Computed values

Q: What does HSE06 give for the InAl₃As₂Sb₂ (112̄0) surface (P3m1) (4.2 Å thick film)?
A: The average nearest-neighbor distance is 2.510 Å, the film thickness t from the outermost nuclear positions is 3.224 Å and the shortest interatomic distance d_min is 2.393 Å.

Q: What does r2SCAN give for the Ti₂CrRh (110) surface (P4/mmm) (10.6 Å thick film)?
A: The average nearest-neighbor distance is 2.603 Å, the film thickness t from the outermost nuclear positions is 8.726 Å and the shortest interatomic distance d_min is 2.557 Å.